Simulation summary

ZrScSi [P31m], point defect Ge_Si (next to 6 Sc and 3 Zr), 1 in 18
functional: DFT-HSE06
energy of substitution: -0.08 eV

reidite (ZrSiO4), point defect As_O, 1 in 16
functional: WC
remark: doubtful: it includes the strain energy of another functional's geometry
energy of substitution: 9.05 eV

IrNiSr3O6 [R-3c], point defect In_Ni, 1 in 4
functional: DFT-PBEsol
remark: doubtful
energy of substitution: -2.14 eV

La2PtGe3 [Pmm2], Lu substituting for La (next to 10 Ge and 2 Pt), 1 in 8
functional: PET-OMAD-S (machine-learned potential)
energy of substitution: 0.59 eV

hexagonal WC [P-6m2], S substituting for C, 1 in 18
functional: DFT-r2SCAN
energy of substitution: 0.82 eV

InNb2Hf2 [I4/mmm], point defect Ag_In, 1 in 5
functional: DFT-r2SCAN
energy of substitution: 0.60 eV

Sn2ZrHfS8 [C2/m], point defect Cl_S (next to 1 Hf, 1 Sn and 1 Zr), 1 in 32
functional: r²SCAN+D3(BJ)
remark: doubtful: it includes the strain energy of another functional's geometry
energy of substitution: -1.04 eV

Mo2WTaN4 [P-3m1], point defect Bi_Mo, 1 in 8
functional: DFT-r2SCAN
energy of substitution: 6.02 eV

NbLiO2 [R3m], point defect Mo_Nb, 1 in 13
functional: SOGGA
remark: doubtful: it includes the strain energy of another functional's geometry
energy of substitution: 3.05 eV

HfSn3S7Se [Cm], Sb substituting for S (site 5 of 7), 1 in 14
functional: r²SCAN+D3(BJ)
energy of substitution: 2.35 eV

VBa2S4 [P21/m], point defect Cr_V, 1 in 4
functional: DFT-r2SCAN
energy of substitution: 0.88 eV

IrSr3LiO6 [R-3c], point defect La_Sr, 1 in 12
functional: PET-OMat-S (machine-learned potential)
energy of substitution: -2.13 eV